DFT results

PBEsol gives Lu (P6₃/mmc, no. 194) a bulk elastic modulus of 50 GPa. In the lab, it shows a bulk modulus of 47.6 GPa (hcp, 300 K). PBEsol predicts that ordered Na₀.₂₅Li₀.₇₅I (Pm3̄m, no. 221) has a bulk elastic modulus of 21 GPa. PBEsol predicts that ordered GaP₀.₅As₀.₅ (P4̄m2, no. 115) has a bulk elastic modulus of 77 GPa. PBEsol gives CaAl₂Ga₂ (P3̄m1, no. 164) a bulk elastic modulus of 51 GPa.